First-principles data

With r2SCAN+rVV10, we obtain for ordered GaSe0.5S0.5 (P63mc, hexagonal) an atomic volume of 23 A^3/atom.
Calculations on InKP (C2/m, monoclinic) with G0W0 with spin-orbit coupling yield a theoretical VBM–CBM gap of 1.4 eV.
With r2SCAN+DMFT at 600 K with no U on the anions, we obtain for V2MgN3 (R-3m, rhombohedral) (double counting: following, bands: r2scan, kelvin: 600, wavelength: 5000) a paramagnetic gap from the DMFT optics calculation of 0.0 eV, a DMFT reflectance at 5000 nm of 83 %, a DMFT-calculated linear absorption coefficient for 5000 nm light of 21.8 per μm, a DMFT optical conductivity integrated up to 0.5 eV, normalized to the band-structure value of 84 %, a solar absorptance αs of a planar surface (DMFT) of 60 % and a light transmittance τv (metal film, thickness 10 nm, DMFT) of 37 %.
Calculations on GaAlGeSiAs2 (P3m1) with DFT (r2SCAN) yield an E_f of -0.3 eV per atom.